ZrSn2S2Se4 [Cm], sheet, 2 layers | HSE06+D3 | cleavage energy Ecl 0.22 J m-2
ScCoZn [P31m], neutral Co-on-Zn antisite (Co_Zn), 27 atoms per supercell | DFT-HSE06 | DOS within ~0.4 eV of EF 0.441 states/eV per atom | spin polarization P close to the Fermi level 2.32 % | total spin magnetic moment of the cell 10.29 Bohr magnetons | largest single-site spin moment (m_max) 1.879 Bohr magnetons